Computed values

Calculations on KCu2VSe4 [Ama2] with r²SCANh yield an E_form of -0.86 eV/atom.
With r²SCAN, we obtain for Fe₆Ga₂Al [P-3m1] an E_form of -0.16 eV/atom.
Calculations on La₄Co₂Sn₅ [C2/m] with r²SCAN yield a crystal density of 7.13 g/cc, an energy relative to competing phases of 52 meV/atom, an atomisation energy per atom of 4.43 eV/atom and a density of states at the Fermi level of 0.34 per eV per atom.
Calculations on the (001) surface of CaGaO2Cl [C2/m] with r²SCAN+rVV10 yield an electron affinity at the semilocal level of 2.38 eV and an ionization potential (semilocal DFT) of 6.92 eV.
Calculations on CuIn2PSe2 [I-4m2] with r²SCANh yield an E_form of -0.54 eV/atom.
Calculations on Ce₂Co₃Ge₅ [Ibam] with r²SCAN yield an elongation ratio of the Wulff shape of 1.13, a flatness of the crystal's equilibrium form of 1.028, a percentage area of the main crystallographic form in the equilibrium habit of 35 %, a weighted surface energy γ̄ (Wulff shape) of 1.25 J/m2, a formation energy at a particle size of 5 nm of -0.373 eV/atom and a Wulff crystal sphericity of 0.94.
With r²SCAN+rVV10, we obtain for the (011) surface of Cu16Cd8Sn7RuTe16S16 [Fmm2] a surface formation energy of 0.46 J/m2.
With r²SCAN+rVV10, we obtain for ZnMnSi₂O₆ [C2/c] a largest site-resolved magnetic moment of 4.19 μ_B, a saturation magnetisation μ_0M_s of 0.00 T and a ferromagnetic stabilization energy relative to the lowest competing magnetic order of -2 meV per magnetic atom.